Computed values

1. InGaZnO4 (space group P2/m), nitrogen–silicon complex (N_{O}–Si_{Ga}), Ga and Zn ordered in rows, charge +1, C1 symmetry, atom: the defect's Si, with 3 O and 1 N as neighbours: DFT (r2SCAN) largest principal self-force constant with all other atoms frozen 42.8 eV/Å², on-site force constant along the intermediate principal axis (all other atoms fixed) 38.3 eV/Å², smallest eigenvalue of the on-site force-constant matrix with all other atoms held fixed 23.1 eV/Å²
2. monoclinic HfO2 (space group P21/c), titanium–oxygen complex (Ti_{Hf}–O_{i}), charge 0, at a 3-fold site of O, C1 symmetry, atom: the defect's O, with 1 O and 2 Hf as neighbours: DFT (r2SCAN) largest principal self-force constant with all other atoms frozen 26.5 eV/Å², on-site force constant along the intermediate principal axis (all other atoms fixed) 12.1 eV/Å², smallest eigenvalue of the on-site force-constant matrix with all other atoms held fixed 4.88 eV/Å²
3. cubic GaAs, oxygen interstitial (O_{i}), charge 0, C1 symmetry, atom: the defect's O, with 1 As and 1 Ga as neighbours: DFT (r2SCAN) largest principal self-force constant with all other atoms frozen 38.1 eV/Å², on-site force constant along the intermediate principal axis (all other atoms fixed) 6.92 eV/Å², smallest eigenvalue of the on-site force-constant matrix with all other atoms held fixed 0.45 eV/Å²
4. wurtzite AlN (space group P63mc), carbon interstitial (C_{i}), charge -2, Cs symmetry, atom: the defect's C, with 1 N and 4 Al as neighbours: DFT (r2SCAN) largest principal self-force constant with all other atoms frozen 42.5 eV/Å², on-site force constant along the intermediate principal axis (all other atoms fixed) 22.2 eV/Å², smallest eigenvalue of the on-site force-constant matrix with all other atoms held fixed 17.9 eV/Å²
5. diamond cubic Si (space group Fd-3m), carbon interstitial (C_{i}), charge -1, Cs symmetry, atom: the defect's C, with 3 Si as neighbours: DFT (r2SCAN) largest principal self-force constant with all other atoms frozen 36.2 eV/Å², on-site force constant along the intermediate principal axis (all other atoms fixed) 25.0 eV/Å², smallest eigenvalue of the on-site force-constant matrix with all other atoms held fixed 1.98 eV/Å²
6. corundum (Al2O3), carbon–silicon complex (C_{O}–Si_{Al}), charge -3, C1 symmetry, atom: the defect's Si, with 1 C and 2 O as neighbours: DFT (r2SCAN) largest principal self-force constant with all other atoms frozen 44.5 eV/Å², on-site force constant along the intermediate principal axis (all other atoms fixed) 23.3 eV/Å², smallest eigenvalue of the on-site force-constant matrix with all other atoms held fixed 22.7 eV/Å²
7. beta-Ga2O3 (space group C2/m), zirconium–oxygen complex (Zr_{Ga}–O_{i}), charge +1, at a 6-fold site of Ga and a 3-fold site of O, C1 symmetry, atom: the defect's O, with 1 O, 1 Ga and 1 Zr as neighbours: DFT (r2SCAN) (remark: the structure may be metastable in r2SCAN) largest principal self-force constant with all other atoms frozen 18.9 eV/Å², on-site force constant along the intermediate principal axis (all other atoms fixed) 12.4 eV/Å², smallest eigenvalue of the on-site force-constant matrix with all other atoms held fixed 5.77 eV/Å²
8. monoclinic ZrO2 (space group P21/c), chlorine–hydrogen complex (Cl_{O}–H_{i}), charge 0, at a 3-fold site of O, C1 symmetry, atom: the defect's H, with 2 Zr, 2 O and 1 Cl as neighbours: DFT (r2SCAN) largest principal self-force constant with all other atoms frozen 8.46 eV/Å², on-site force constant along the intermediate principal axis (all other atoms fixed) 4.43 eV/Å², smallest eigenvalue of the on-site force-constant matrix with all other atoms held fixed 2.87 eV/Å², H − D isotopic difference in harmonic zero-point vibrational energy (ZPVE) 62 meV
9. 4H-SiC, boron–nitrogen complex (B_{Si}–N_{C}), 4H polytype, charge 0, C3v symmetry, atom: the defect's N, with 3 Si as neighbours: DFT (r2SCAN) largest principal self-force constant with all other atoms frozen 26.1 eV/Å², on-site force constant along the intermediate principal axis (all other atoms fixed) 25.8 eV/Å², smallest eigenvalue of the on-site force-constant matrix with all other atoms held fixed 10.9 eV/Å²
10. alpha-GaN, vacancy–hydrogen complex (V_{N}–H_{i}), charge 0, Cs symmetry, atom: the defect's H, with 2 Ga as neighbours: DFT (r2SCAN) largest principal self-force constant with all other atoms frozen 11.7 eV/Å², on-site force constant along the intermediate principal axis (all other atoms fixed) 2.42 eV/Å², smallest eigenvalue of the on-site force-constant matrix with all other atoms held fixed 2.07 eV/Å², H − D isotopic difference in harmonic zero-point vibrational energy (ZPVE) 60 meV
11. α-quartz SiO2 (space group P3221), aluminum–arsenic complex (Al_{Si}–As_{Si}), charge 0, C1 symmetry, atom: the defect's Al, with 4 O as neighbours: DFT (r2SCAN) largest principal self-force constant with all other atoms frozen 34.8 eV/Å², on-site force constant along the intermediate principal axis (all other atoms fixed) 34.5 eV/Å², smallest eigenvalue of the on-site force-constant matrix with all other atoms held fixed 23.2 eV/Å²
12. sinoite (Si2N2O), fluorine–hydrogen complex (F_{O}–H_{i}), charge -2, C1 symmetry, atom: the defect's H, with 1 Si as neighbours: DFT (r2SCAN) (remark: the structure may be metastable in r2SCAN) largest principal self-force constant with all other atoms frozen 11.6 eV/Å², on-site force constant along the intermediate principal axis (all other atoms fixed) 4.53 eV/Å², smallest eigenvalue of the on-site force-constant matrix with all other atoms held fixed 3.38 eV/Å², H − D isotopic difference in harmonic zero-point vibrational energy (ZPVE) 68 meV
13. β-Si3N4, carbon–oxygen complex (C_{N}–O_{N}), charge 0, Cs symmetry, atom: the defect's O, with 3 Si as neighbours: DFT (r2SCAN) largest principal self-force constant with all other atoms frozen 26.0 eV/Å², on-site force constant along the intermediate principal axis (all other atoms fixed) 18.6 eV/Å², smallest eigenvalue of the on-site force-constant matrix with all other atoms held fixed 9.67 eV/Å²
14. hexagonal BN, vacancy–hydrogen complex (V_{B}–H_{i}), at the measured lattice, charge 0, Cs symmetry, atom: the defect's H, with 1 N as neighbours: DFT (r2SCAN) largest principal self-force constant with all other atoms frozen 38.3 eV/Å², on-site force constant along the intermediate principal axis (all other atoms fixed) 5.13 eV/Å², smallest eigenvalue of the on-site force-constant matrix with all other atoms held fixed 0.75 eV/Å², H − D isotopic difference in harmonic zero-point vibrational energy (ZPVE) 85 meV
15. HfZrO4 (space group Pc), yttrium–hydrogen complex (Y_{Zr}–H_{i}), polar orthorhombic phase, Hf and Zr in alternate (001) planes, charge -2, C1 symmetry, atom: the defect's H, with 1 Hf, 1 Zr, 5 O and 1 Y as neighbours: DFT (r2SCAN) largest principal self-force constant with all other atoms frozen 7.77 eV/Å², on-site force constant along the intermediate principal axis (all other atoms fixed) 5.47 eV/Å², smallest eigenvalue of the on-site force-constant matrix with all other atoms held fixed 4.29 eV/Å², H − D isotopic difference in harmonic zero-point vibrational energy (ZPVE) 67 meV
16. zinc blende SiGe, phosphorus–hydrogen complex (P_{Si}–H_{i}), an ordered alloy, charge 0, C3v symmetry, atom: the defect's P, with 1 H and 4 Ge as neighbours: DFT (r2SCAN) (remark: may depend on the cell's size and k-points) largest principal self-force constant with all other atoms frozen 15.1 eV/Å², on-site force constant along the intermediate principal axis (all other atoms fixed) 15.1 eV/Å², smallest eigenvalue of the on-site force-constant matrix with all other atoms held fixed 13.1 eV/Å²
17. B4 ZnO, copper–hydrogen complex (Cu_{Zn}–H_{i}), charge 0, Cs symmetry, atom: the defect's H, with 1 O and 1 Cu as neighbours: DFT (r2SCAN) largest principal self-force constant with all other atoms frozen 37.8 eV/Å², on-site force constant along the intermediate principal axis (all other atoms fixed) 2.27 eV/Å², smallest eigenvalue of the on-site force-constant matrix with all other atoms held fixed 1.99 eV/Å², H − D isotopic difference in harmonic zero-point vibrational energy (ZPVE) 83 meV